First-principles data

| Formula | Space group | Method | Atomic volume [A^3/atom] |
|---|---|---|---|
| orthorhombic CaB6C2 | Cmmm, #65 | r²SCAN | 10 |